Within r2SCAN+rVV10, a surface Ru atom (bonded to H and 9 Ru, and to Si of the adsorbate; 0.1 Å above the adsorbate-free surface's top heavy atom; one of 2 alike) beside reacted SiH2(NMe2)2 (split into C4H13N2Si (on Ru) and H (on Ru)) on bare Ru(0001) (coverage 0.99 per nm²) (remark: other products may be lower) is found to have a bond length d(Ru-H) of 1.81 Å, a d_min(Ru–Ru) of 2.63 Å, a longest Ru–Ru bond length of 2.80 Å and a length of the Ru-Si bond to the adsorbed species of 2.33 Å.
A surface Ru atom (bonded to H, 6 Al and 4 Ru, and to C of the adsorbate; 0.1 Å above the adsorbate-free surface's top heavy atom) beside reacted ZnEt2 (split into C2H5Zn (on Ru) and C2H5 (on Ru)) on pristine RuAl(110) (coverage 1.00 × 10¹⁴ cm⁻²) was studied in r2SCAN+rVV10 (remark: other products may be lower), where its bond length d(Ru-H) equals 1.91 Å, its shortest Ru–Al bond length equals 2.53 Å, its largest bond length d(Ru–Al) equals 2.65 Å, its d_min(Ru–Ru) equals 2.89 Å, its longest Ru–Ru bond length equals 3.04 Å and its length of the Ru-C bond to the adsorbed species equals 2.30 Å.